First-principles data

compound  space group  case  theory  formation energy with respect to competing phases (PBEsol) [meV atom⁻¹]
Al4BeB2O10  P21/c  compare: mixture  PBEsol against the same mixture  26
tantalum tungsten selenide (Ta3WSe8)  Cm  compare: mixture  PBEsol against the same mixture relaxed again  2
molybdenum rhenium boride (MoRe2B)  Cmcm  compare: mixture  PBEsol against the same mixture  -15
HfC2N4  P42/mnm  compare: mixture  PBEsol against the same mixture relaxed again  75
nickel phosphide (NiP)  Pbca  compare: mixture  PBEsol against the same mixture relaxed again  19
Li-Rh-Ga compound LiRh3Ga2  P-3m1  compare: mixture  PBEsol against the same mixture relaxed again  -21
HfFeSb  F-43m  compare: mixture  PBEsol against the same mixture relaxed again  -8
La6AgSb5  C2/m  compare: mixture  PBEsol against the same mixture relaxed again  54
TiNb10VB24  P-6m2  compare: mixture  PBEsol against the same mixture relaxed again  -12
scandium titanium tungsten nitride (Sc4Ti15WN20)  P4/m  compare: mixture  PBEsol against the same mixture relaxed again  33
CaYNi4  F-43m  compare: mixture  PBEsol against the same mixture relaxed again  7
full-Heusler TiFe2Ge  Fm-3m  compare: mixture  PBEsol against the same mixture relaxed again  -133
erbium cobalt silicide (ErCo3Si2)  Imma  compare: mixture  PBEsol against the same mixture relaxed again  -51
CuNbSe2  Pnnm  compare: mixture  PBEsol against the same mixture relaxed again  44